formula; space group; system; theory; volume [Å³ per atom]
VAl; Cm; -; DFT (r2SCAN); 14.1
W₃Al₄; I4/mmm, No. 139; -; TM; 15.2
K₃BAs₂; C2/c, No. 15; -; DFT (PBEsol); 30.2
Fe₈Co₂AlSn; I4/mmm, No. 139; -; hybrid DFT (HSE06); 13.1
Zr2Nb; Cmcm; -; OFR2; 20.9
Ba3HfTi2P6; C2/m; -; TM; 22.8
Ba₂CuNiGe₆; Amm2, No. 38; at 8 GPa; DFT (r2SCAN); 18.9
Ba3As2P4N8O6; P-1; +1.2% uniaxial strain along [001]; DFT (r2SCAN); 13.8